compound	space group	case	functional	remark	result
amorphous In-Ga mixed oxide with a molar In-to-Ga ratio of 2:1	-	Ga atom (bonded to 5 O; 3.79 Å from the defect) at an O vacancy (charge 0; the missing O was bonded to 4 In; nearest metals In at 1.8 Å, In at 1.9 Å, In at 2.4 Å, In at 2.5 Å and Ga at 3.5 Å)	LAK on r2SCAN geometries	such values missed their lab check; a learned potential made the glass	quadrupole interaction constant C_Q of the ⁷¹Ga nucleus 15.8 MHz
amorphous oxide with a metal composition of In:Ga:Zn = 1:1:4	-	O atom (bonded to 2 Ga and 2 Zn; to 2 Ga and 1 Zn without the defect; 3.45 Å from the defect) at an O vacancy holding one H (charge +1; as H on metal; the missing O was bonded to 2 Ga and 2 Zn; nearest metals Ga at 1.8 Å, Ga at 1.9 Å, Zn at 2.5 Å, Zn at 2.7 Å and Zn at 3.3 Å)	HSE06 on r2SCAN geometries	such values missed their lab check; a learned potential made the glass; includes a lasting rearrangement of the glass	¹⁷O QCC (C_Q) 4.03 MHz
β-Ga2O3	C2/m	substitutional cadmium impurity at the gallium site, charge +1, spin 1, on the Ga site with 6 O at a mean 2.00 Å, about Cs symmetry, nucleus: Ga with 4 O at 1.82 to 1.88 Å, 1.88 Å from the atom with the most spin, mean of 2 alike	HSE06 hybrid DFT	-	⁶⁹Ga nuclear quadrupole coupling eQV_zz/h 17.8 MHz; η_EFG 0.38; site spin magnetisation (Voronoi-cell integration) -0.004 electrons; s contribution to the site's PAW-sphere spin magnetisation -0.003 electrons; net p-electron spin within the atom's projector augmented-wave sphere -0.006 electrons; Nd↑ − Nd↓ in the atom's PAW sphere 0.005 electrons
bare (0001) surface of θ-TaN ending in an Ta layer	-	ordered monolayer of the carboxylic acid C7H6O2 (R-COOH → RCOO* + ½ H2, R = phenyl), 4.48 × 10¹⁴ molecules/cm², 2 per cell	rev-vdW-DF2	this kind of calculation missed its lab check; such tilts were far too large; a carboxylate has bent over, and binds through its carbon too; a packing with broken molecules is lower, so the layer may not last	average inclination of the tails to the substrate normal 20 deg
(101) surface of α-cristobalite SiO2 with 4.9 Q³ silanols/nm²	-	band of the O-H stretch of weakly hydrogen-bonded OH bonded to Si (one mode per cell) at the reacting site after the step Y-O-H* + HfCl4 → Y-O-HfCl3* + HCl (earlier: YCp3 binds at O-H and loses Cp as CpH, then H2O replaces the grafted group's Cp with OH, releasing CpH (twice)), cell area 1.6 nm²	DFT (PBEsol)	not checked against measurements; another conformer than in r2SCAN+rVV10; one OH had gained or lost an atom beforehand, which the equation doesn't show; the product may have lower forms	infrared intensity per cell for polarization perpendicular to the surface 240 km/mol
GaP	F-43m	lithium interstitial at a coherent twin boundary (CTB) lying on (111), rotation-related twin domains, q = +1, E − E_bulk, with E_bulk at its most stable bulk site on the polar boundary's lower-energy side	r2SCAN (VASP)	not checked against measurements; a relaxation didn't converge; uncertain by about 0.005 eV from the potential step across the fault	E_seg (0.0 Å from the fault midplane, coordinated by 3 P + 3 Ga) 0.035 eV; relative defect energy ΔE at a site with 3 phosphorus and 3 gallium neighbours, 0.1 Å from the fault mid-plane on the cation-face side 0.007 eV; relative defect energy ΔE at a site with 4 gallium and 6 phosphorus neighbours, 2.8 Å from the fault mid-plane on the cation-face side 0.221 eV; defect site energy at a distance of 2.8 Å from the central plane of the fault in the anion-face direction (coordination: 4 P) -0.012 eV; site energy at 3.5 Å from the fault center toward the anion face, next to 4 Ga and 6 P 0.223 eV; site energy at 3.6 Å from the fault center toward the cation face, next to 4 P -0.006 eV
Ti substituting for Si at the coincidence interface of tetragonal WSi2(110) with Ta-terminated WC-type TaN(0001)	-	1 solute per 0.71 nm², 4:9 surface unit cell match, twist angle 0.2°, TaN strain 3.1% and 2.3%	DFT (PBEsol)	not checked against measurements; an idealized interface, with no sites tried inside the TaN	segregation energy at the most stable site, relative to a substitutional site in bulk WSi2 (negative = favorable segregation) -1.21 eV
Ru at the Σ13 (320)[001] symmetric tilt grain boundary in fcc Cu	-	0.69 nm² per solute atom	r2SCAN meta-GGA	this method missed its lab check	solute segregation energy to the lowest-energy site from a substitutional site in bulk Cu (negative if bound) -0.17 eV
amorphous InGaZnO4	-	reaction In-O + H2 → In-H + H-O of one molecule with one In-O bond, at one 2.09 Å bond picked for a low transition state, with the attacked In bonded to 5 O, and the leaving O to 1 Zn and 2 In at angles of 93° and 132° to the bond	transition-state theory on r2SCAN+rVV10	not checked against measurements; a learned potential made the glass; other bonds change too; the search is unsure in glasses with a metal; reducing the cations instead may be far more favourable; includes a lasting rearrangement of the glass; no tunnelling or back reaction	log₁₀ k_eff (effective rate per bond in s⁻¹, equilibrium with 1 bar gas, 400 °C) 2.1; log₁₀ k_eff (effective rate per bond in s⁻¹, equilibrium with 1 bar gas, 900 °C) 4.0
Zr(OH)F2-OZr(OH)3 cluster model of ZrO2 at the third transition state of zirconium–oxygen bond scission by HF2⁻ in water	-	3 further explicit waters, etchant at 1 mol/L, a path on which the metal first binds the new group; at this point: Zr-O breaks	B3LYP-D4/C-PCM	-	length of the Zr–O bond to the leaving group 2.956 Å; imaginary-mode frequency νi (magnitude) 77 cm⁻¹
MgZn3Se4	P-43m	interstitial P, an ordered alloy	r2SCAN meta-GGA	the spin is unsure; a lower state may be missing	no. of unpaired electrons for defect charge +1 0.0; no. of unpaired electrons for defect charge 0 1; no. of unpaired electrons for defect charge -1 0.0; m_loc(P), q = 0, PAW-sphere projection 0.27 μB
amorphous oxide with a metal composition of In:Ga:Zn = 10:1:1	-	O atom (bonded to 4 In at 2.15 to 2.29 Å), sample 5, generated by quenching, no defect introduced	HSE06 on r2SCAN geometries	such values missed their lab check; a learned potential made the glass	¹⁷O QCC (C_Q) -2.77 MHz
MgZnO2 (Pmc2₁) with 3.12% Nb on the Mg site, 6.6×10²⁰ Nb atoms/cm³	-	ordered-alloy model without spin-orbit coupling, periodic arrangement of neutral dopant atoms, undoped bulk r2SCAN cell dimensions	TASK on r2SCAN geometries	not checked against measurements	theoretical majority-channel Nb d gap-level centroid, E − E_VBM 3.20 eV; theoretical lower band edge of the majority-channel Nb d gap level with respect to the VBM 3.19 eV; theoretical top of the majority-spin-channel Nb d defect band in the gap, referenced to the VBM 3.21 eV; occupation of the Nb d level in the gap, majority spin 100 %; Nb site-projected fraction of the majority-channel Nb d-like gap level 80 %
Al3Sc	Pm-3m	random distribution of Ir on the Al sublattice, mean over directions with stationary atoms, defect-to-lattice-site ratio 12.0:100, or 16% of the aluminum positions	PBEsol + Kubo-Greenwood	-	residual (zero-temperature) resistivity 129 uOhm cm; ratio of residual resistivity ρ0 to defect content 11 μΩ cm per % of sites
β-Si3N4(0001) surface terminated with 6.0 NH2 and 6.0 NH per nm²	-	band of the Hf-N stretch of NH2 bonded to Hf (mixed with the motion of the slab's own bonds; one mode per cell) at the reacting site after the step N-H* + N-Hf(NH2)3* → (N)2Hf(NH2)2* + NH3 (earlier: HfCl4 binds at N-H and loses Cl as HCl, then NH3 replaces the grafted group's Cl with NH2, releasing HCl (three times)), cell area 1.5 nm²	r2SCAN+rVV10	not checked against measurements; the product may have lower forms; less sure, as it couples to atoms that were held	infrared intensity per cell for polarization perpendicular to the surface 23 km/mol
AlN (000-1) surface, 2×2, Al adatoms, otherwise adsorbate-free	-	neutral As atom on N's site, 1.00 nm² surface cell	r2SCAN+rVV10	this method missed its lab check	ΔE_seg, 5th atomic layer → outermost-layer site bearing an adatom (< 0 if favourable) -3.45 eV; E_seg (atomic layer 5 → threefold site in layer 1, negative = favorable) -2.64 eV; total-energy difference E3 − E5 for segregation from the fifth to the third atomic layer -1.85 eV